## TlLi3Te2Se (P4/mmm, tetragonal)
PET-MAD-S 1.6 (machine-learned potential) results
remark: doubtful: the cell and its end members may not have kept one structure
energy of mixing from Li3TlTe3 and Li3TlSe3 in the Pm-3m structure: 21.12 meV/atom

## TlLi3TeSe2 (P4/mmm, tetragonal)
PET-MAD-S 1.6 (machine-learned potential) results
remark: doubtful: the cell and its end members may not have kept one structure
energy of mixing from Li3TlTe3 and Li3TlSe3 in the Pm-3m structure: 22.21 meV/atom